{"compound": "TaNi3", "space_group": "P63/mmc", "method": "r2SCAN meta-GGA", "electronic DOS in a window of about ±0.4 eV centered on the Fermi energy [states/eV per atom]": 0.490}